Computed values

We ran MEAM (force field) on the Mn-Fe-Ni compound Mn₄FeNi₃ (Fmm2, No. 42) and found that its Voigt–Reuss–Hill shear modulus is 52.29 GPa, its isotropic Young's modulus in the Voigt–Reuss–Hill (VRH) scheme is 141.1 GPa, its highest phonon frequency at q = 0 for the cell used in the calculation is 260.1 cm⁻¹, its excess enthalpy over a mechanical mixture of Pmmn MnFe and Pmmn MnNi is -13.33 meV per atom, its VRH Poisson's ratio is 0.349 and its longitudinal sound speed in the polycrystalline material is 5.338 km/s.
When the Pt-Zn-Al compound PtZn₂Al (Pmmn, No. 59) is calculated with PET-OMAD-S (machine-learned potential), the Voigt–Reuss–Hill shear modulus is 47.02 GPa, the isotropic Young's modulus in the Voigt–Reuss–Hill (VRH) scheme is 126.1 GPa, the VRH Poisson's ratio is 0.341, the longitudinal sound speed in the polycrystalline material is 4.324 km/s, the polycrystalline transverse sound velocity is 2.127 km/s and the θD from elastic constants is 294.4 K.
When ordered Mg₀.₅Cd₀.₅As₂ (F222, No. 22) is calculated with PET-OMAD-S (machine-learned potential), the Voigt–Reuss–Hill shear modulus is 15.18 GPa, the isotropic Young's modulus in the Voigt–Reuss–Hill (VRH) scheme is 40.18 GPa, the highest phonon frequency at q = 0 for the cell used in the calculation is 289.7 cm⁻¹, the excess enthalpy over a mechanical mixture of I4122 CdAs₂ and I4122 MgAs₂ is 3.524 meV per atom, the VRH Poisson's ratio is 0.324 and the longitudinal sound speed in the polycrystalline material is 3.417 km/s.
We ran MACE-MPA-0+D3(BJ) (machine-learned potential) on cesium barium cadmium oxide (Cs₂BaCd₂O₄) (C2/m, No. 12) and found that its Voigt–Reuss–Hill shear modulus is 15.59 GPa, its isotropic Young's modulus in the Voigt–Reuss–Hill (VRH) scheme is 41.28 GPa, its VRH Poisson's ratio is 0.324, its longitudinal sound speed in the polycrystalline material is 3.289 km/s, its polycrystalline transverse sound velocity is 1.680 km/s and its θD from elastic constants is 196.7 K.
We ran SevenNet-l3i5 (machine-learned potential) on potassium lutetium bromide (K₃LuBr₆) (R3, No. 146) and found that its Voigt–Reuss–Hill shear modulus is 4.51 GPa, its isotropic Young's modulus in the Voigt–Reuss–Hill (VRH) scheme is 12.15 GPa, its C11 is 20.32 GPa, its C12 is 12.29 GPa, its C13 is 10.20 GPa and its C33 is 15.85 GPa.
When ZnScZr2 (P4mm) is calculated with MACE-MPA-0 (machine-learned potential), the Voigt–Reuss–Hill shear modulus is 33.38 GPa, the isotropic Young's modulus in the Voigt–Reuss–Hill (VRH) scheme is 87.00 GPa, the C11 is 118.7 GPa, the C12 is 36.18 GPa, the C13 is 66.16 GPa and the C33 is 88.58 GPa.
We ran PET-OMat-S (machine-learned potential) on the Ta-Fe-Mo-Ni compound Ta₂FeMo₂Ni (C2/m, No. 12) and found that its Voigt–Reuss–Hill shear modulus is 80.22 GPa, its isotropic Young's modulus in the Voigt–Reuss–Hill (VRH) scheme is 213.8 GPa, its highest phonon frequency at q = 0 for the cell used in the calculation is 335.8 cm⁻¹, its excess enthalpy over a mechanical mixture of R3̄m Ta₂Fe₃Ni and R3̄m Ta₂Mo₃Ni is 23.12 meV per atom, its VRH Poisson's ratio is 0.333 and its longitudinal sound speed in the polycrystalline material is 5.086 km/s.
We ran PET-OMat-S (machine-learned potential) on cesium yttrium scandium sulfide (Cs₂YScS₄) (P3̄m1, No. 164) and found that its Voigt–Reuss–Hill shear modulus is 25.85 GPa, its isotropic Young's modulus in the Voigt–Reuss–Hill (VRH) scheme is 64.64 GPa, its C11 is 77.90 GPa, its C12 is 26.39 GPa, its C13 is 22.77 GPa and its C33 is 88.97 GPa.
We ran PBEsol on In3AlSbP3 (Pm) and found that its Voigt–Reuss–Hill shear modulus is 28.31 GPa, its isotropic Young's modulus in the Voigt–Reuss–Hill (VRH) scheme is 73.63 GPa, its highest phonon frequency at q = 0 for the cell used in the calculation is 387.4 cm⁻¹, its VRH Poisson's ratio is 0.300, its empirically estimated Vickers hardness is 4.275 GPa and its longitudinal sound speed in the polycrystalline material is 4.607 km/s.
When Ba2Sr2Ti2Se5S3 (P1) is calculated with PBEsol, the Voigt–Reuss–Hill shear modulus is 13.92 GPa, the isotropic Young's modulus in the Voigt–Reuss–Hill (VRH) scheme is 36.34 GPa, the highest phonon frequency at q = 0 for the cell used in the calculation is 457.3 cm⁻¹, the excess enthalpy over a mechanical mixture of P21/m BaSrTiS₄ and P21/m BaSrTiSe₄ is 0.478 meV per atom, the VRH Poisson's ratio is 0.305 and the longitudinal sound speed in the polycrystalline material is 3.360 km/s.
When the Ti-Ni-Zn compound Ti₄NiZn (P4/mmm, No. 123) is calculated with PET-OMat-S (machine-learned potential), the Voigt–Reuss–Hill shear modulus is 48.85 GPa, the isotropic Young's modulus in the Voigt–Reuss–Hill (VRH) scheme is 128.6 GPa, the C11 is 181.8 GPa, the C12 is 72.12 GPa, the C13 is 104.5 GPa and the C33 is 130.7 GPa.
When SnGe3C8 (P3m1) is calculated with PET-MAD-S 1.6 (machine-learned potential), the Voigt–Reuss–Hill shear modulus is 124.0 GPa, the isotropic Young's modulus in the Voigt–Reuss–Hill (VRH) scheme is 306.6 GPa, the C11 is 319.1 GPa, the C12 is 130.7 GPa, the C13 is 80.62 GPa and the C33 is 547.0 GPa.